r2SCAN+rVV10 predicts that orthorhombic Y3TaO7 (010) on top of HfO2 (100) (Pca21) has a work of separation of 1.94 J/m², a shortest distance across of 2.09 Å and an interface dipole of -0.175 eV.
r2SCAN+rVV10 gives Hf5NiSb3 in P63/mcm, no. 193 a density of 12.32 g/cm³, an energy above competing phases of -2 meV/atom, a cohesive energy of 5.82 eV/atom and a states at Fermi level of 0.60 per eV per atom.
r2SCAN+rVV10 predicts that cubic Cu (110) on top of tetragonal Mo5Ge3 (110) has a work of separation of 3.75 J/m², a shortest distance across of 2.35 Å and a contact potential of 0.00860 eV.
DFT (r2SCAN) predicts that a PtSi contact on GaSb (110) has an interface energy of 0.441 J/m².
derived from HSE06 and from an estimate of the branch point (r2SCAN) gives MgHg2ZnS4 in Pmn21, no. 31 a shifted height of the branch point above the conduction-band bottom of -0.35 eV.
r2SCAN+rVV10 gives P-6m2 GaSe(0001) on Pnma YCuS2(100) a work of separation of 0.248 J/m², a shortest distance across of 3.41 Å and an interface dipole of -0.253 eV.
a dielectric-dependent hybrid + spin-orbit coupling gives the interface of β-Al0.25In0.25Ga1.5O3 with β-Al0.5In0.25Ga1.25O3, (010) orientation, at the in-plane lattice constant of β-Ga2O3 (remark: this method failed a lab check: barrier for holes) a hole barrier from the first layer into the second of -0.0787 eV.
r2SCAN+rVV10 with HSE06 band edges predicts that the cubic CaF2 (111)/rhombohedral MoS2 (0001) heterojunction has a valence offset (film less substrate) of -4.16 eV and a conduction offset (film less substrate) of 3.92 eV.